Simulation summary

Task: estimate the r²SCAN result for BaZrO3 in Pm-3m, no. 221 (cubic perovskite, uniaxial tensile stress along [111], all other stress components zero) (remark: past the first instability in r2SCAN).
Answer: separation of the barium–oxygen neighbours most extended by the load at 7.5% applied tensile strain 3.107 Å, separation of the barium–oxygen neighbours most extended by the load at 10% applied tensile strain 3.153 Å, separation of the barium–oxygen neighbours most extended by the load at 12.5% applied tensile strain 3.200 Å, separation of the barium–oxygen neighbours most extended by the load at 15% applied tensile strain 3.247 Å, separation of the barium–oxygen neighbours most extended by the load at 17.5% applied tensile strain 3.296 Å and separation of the barium–oxygen neighbours most extended by the load at 20% applied tensile strain 3.345 Å